[HSE06@PBE] ZnMg2O3 (space group No. 139), applied [001]–[110] shear of +4.5%: computed electronic band gap = 4.30 eV
[DFT-PBE] ZnSnCdO3 (space group No. 25): directional harmonic mean hole mass ⟨1/m_h*⟩⁻¹ = 1.026 m₀
[DFT-PBEsol] W2Mo3 (space group C2/m), +0.75% uniaxial strain along [100]: atomic volume = 15.5 Å^3/atom
[DFT-PBEsol] TiCoAgAl (space group P4mm), -3.6% biaxial strain in the (001) plane, other dimensions held: DOS within ~0.2 eV of E_F = 0.834 states/eV per atom, average v_F = 2.568 10⁵ m/s, strain energy E_s = 40.28 meV atom⁻¹, mean in-plane stress σ_∥ (positive = tensile) = -13.66 GPa
[DFT-PBEsol] MoHfCdO6 (space group No. 149): CBM effective mass = 1.26 m₀
[DFT-r2SCAN] PbSrZr2O6 (space group I-42m): formation enthalpy = -3.14 eV atom⁻¹
[GW (G₀W₀@PBE)] TiHfO4 (space group No. 109), +2.25% (001) biaxial strain: computed min. direct gap = 4.083 eV
[DFT-PBEsol] ZnMgPI (space group No. 156): atomic volume = 27.8 Å^3/atom